Simulation summary

Compound, Space group, System, Functional, Surface energy σ [J m⁻²]
Dy2Mg2NiCuBi4, R3m, "(10-14) surface, no spin", r2SCAN+rVV10, 1.0